DFT results

Within HSE, TaCsAs2O8 (space group No. 12) (under biaxial strain of +0.5% in the (010) plane) is found to have a theoretical band gap of 5.09 eV.
Within HSE, GaNiO3 (space group No. 194) is found to have a largest local magnetic moment (spin contribution) of 1.289 Bohr magnetons.
Within r²SCAN, TaLu6O12 (space group No. 148) (under biaxial strain of -1% in the (0001) plane) is found to have an out-of-plane strain ε⊥ for the (0001) orientation of 0.699 %.
RhTa (space group No. 129) was studied in LDA (remark: doubtful: it includes the strain energy of another functional's geometry), where its E_form equals -0.38 eV atom⁻¹.